Computed values

Within rev-vdW-DF2, Cu(hfac)(vtms) adsorbed on Al-terminated θ-CuAl2(001) precovered with 5.5 CH3 per nm² (1.83 nm² cell, hfac: hexafluoroacetylacetonate, vtms: vinyltrimethylsilane, SiC5H12) (remark: the surface itself rearranges; the layer rearranges into a higher form than its reference, and a lower one may exist; it may split as it lands) is found to have a minimum adsorbate–surface Cu–Al distance of 2.47 Å, a minimum adsorbate–surface O–Al distance of 1.80 Å, a minimum adsorbate–surface C–Al distance of 2.24 Å, a longest Cu–C bond in the adsorbed species of 2.15 Å, a longest C-C bond length in the adsorbate of 1.52 Å and a longest C–Si bond in the adsorbed species of 1.90 Å.